Simulation summary

crystal  space group  case  method  result
Ba2In2O5  C2/m  -  DFT-PBEsol  shear modulus (Hill average) 37.27 GPa; Young's modulus (Hill average) 96.46 GPa; Poisson's ratio (Hill average) 0.294; longitudinal speed of sound in a polycrystal 4.473 km/s; transverse speed of sound in a polycrystal 2.415 km/s
CsGeSbI6  P312  with the lattice vectors of TlGeSbI6  TPSSh  theoretical band gap 2.79 eV
WSi3C4  Amm2  -  DFT-HSE06  density of states within about 0.2 eV of the Fermi level 0.133 states/eV per atom; shear modulus (Hill average) 128.6 GPa; Young's modulus (Hill average) 324.7 GPa; Poisson's ratio (Hill average) 0.263; longitudinal speed of sound in a polycrystal 8.195 km/s; transverse speed of sound in a polycrystal 4.648 km/s
Cu2ZnSiS4  Pc  -  DFT-r2SCAN  lowest optical phonon at the zone centre (negative if imaginary) 69.85 cm⁻¹; mean electronic relative permittivity 6.738; long-wavelength refractive index (mean over directions) 2.596